Simulation summary

RbNbOBr$_{4}$ in C2 by r2SCAN + SOC => r2SCAN gap with the coupling 2.05 eV
C$_{2}$H$_{8}$N$_{6}$NiS$_{2}$ in P2$_{1}$/c by r2SCAN + SOC => r2SCAN gap with the coupling 1.76 eV
BaCeCl$_{6}$ (barium cerium chloride) in C2/m by r2SCAN + SOC => r2SCAN gap with the coupling 1.57 eV
Fr3OI in P63/mmc by r2SCAN + SOC => r2SCAN gap with the coupling 1.78 eV
LiPbGaF6 in P312 by r2SCAN + SOC => r2SCAN gap with the coupling 4.87 eV
BaCa$_{2}$Ti$_{2}$O$_{7}$ (barium calcium titanium oxide) in I4/mmm by r2SCAN + SOC => r2SCAN gap with the coupling 2.16 eV
layered antiperovskite Li$_{7}$O$_{2}$Br$_{3}$ by r2SCAN + SOC => r2SCAN gap with the coupling 5.28 eV
C$_{12}$H$_{8}$BrFO in Cc by r2SCAN + SOC => r2SCAN gap with the coupling 3.49 eV
PdBr$_{2}$ (palladium bromide) in C2/c by r2SCAN + SOC => r2SCAN gap with the coupling 0.76 eV
rutile HfO$_{2}$ in P4$_{2}$/mnm by r2SCAN + SOC => r2SCAN gap with the coupling 4.52 eV [experiment: HfO2 (phase not stated): band gap = 5.8 eV (approximate value)]
CaAgScTe3 in P21/m by r2SCAN + SOC => r2SCAN gap with the coupling 0.39 eV
Fr$_{2}$ScF$_{5}$ (francium scandium fluoride) in P4/mmm by r2SCAN + SOC => r2SCAN gap with the coupling 6.63 eV
RbBr$_{2}$F in P4/mmm by r2SCAN + SOC => r2SCAN gap with the coupling 1.76 eV
C$_{17}$H$_{22}$N$_{2}$O$_{2}$ in P1 by r2SCAN + SOC => r2SCAN gap with the coupling 3.63 eV
BaAs (barium arsenide) in P$\bar{6}$2m by r2SCAN + SOC => r2SCAN gap with the coupling 0.55 eV
Tl$_{2}$Ti(IO$_{3}$)$_{6}$ in R$\bar{3}$ by r2SCAN + SOC => r2SCAN gap with the coupling 2.87 eV
RbH$_{2}$PO$_{3}$Se in Cm by r2SCAN + SOC => r2SCAN gap with the coupling 4.36 eV
Be$_{4}$H$_{7}$Cl in Pmn2$_{1}$ by r2SCAN + SOC => r2SCAN gap with the coupling 6.38 eV
CsK3ZnSb2 in P63/mmc by r2SCAN + SOC => r2SCAN gap with the coupling 1.44 eV
NaTlSnF6 in P312 by r2SCAN + SOC => r2SCAN gap with the coupling 4.68 eV
LiAc$_{2}$BiO$_{6}$ (lithium actinium bismuth oxide) in P2$_{1}$/c by r2SCAN + SOC => r2SCAN gap with the coupling 2.69 eV
Rb$_{4}$At$_{3}$Br in Cmmm by r2SCAN + SOC => r2SCAN gap with the coupling 2.85 eV
C$_{16}$H$_{11}$N$_{5}$S$_{2}$ in P$\bar{1}$ by r2SCAN + SOC => r2SCAN gap with the coupling 2.07 eV
KLiSrBr$_{4}$ (potassium lithium strontium bromide) in P2$_{1}$/m by r2SCAN + SOC => r2SCAN gap with the coupling 4.83 eV
RbNb(AsO$_{4}$)$_{2}$ in C2/m by r2SCAN + SOC => r2SCAN gap with the coupling 3.00 eV
Na$_{5}$VO$_{5}$ (sodium vanadium oxide) in Pbcm by r2SCAN + SOC => r2SCAN gap with the coupling 2.47 eV
SrPbO$_{2}$ (strontium lead oxide) in P2$_{1}$/m by r2SCAN + SOC => r2SCAN gap with the coupling 2.49 eV
ordered K$_{1.5}$Na$_{0.5}$ZnF$_{4}$ in P$\bar{3}$m1 by r2SCAN + SOC => r2SCAN gap with the coupling 5.48 eV
Cu2MoSe4 in P-42m by r2SCAN + SOC => r2SCAN gap with the coupling 0.81 eV
K$_{2}$ReH$_{9}$ (potassium rhenium hydride) in P$\bar{6}$2m by r2SCAN + SOC => r2SCAN gap with the coupling 5.55 eV
Tl$_{5}$YF$_{8}$ (thallium yttrium fluoride) in I$\bar{4}$ by r2SCAN + SOC => r2SCAN gap with the coupling 3.29 eV
RbLiO (rubidium lithium oxide) in Pnma by r2SCAN + SOC => r2SCAN gap with the coupling 3.00 eV